We ran DFT-r2SCAN on C2ReTb2 (Pnma) and found that its volume per atom is 17 Å^3/atom.
We ran DFT-r2SCAN on Sc5GeBi2 (Pnma) and found that its volume per atom is 23 Å^3/atom.